- ZrNiCuZn (space group F-43m, no. 216), same cell size and shape as TiNiCuZn: r2SCAN-L calculated electronic band gap 0.00 eV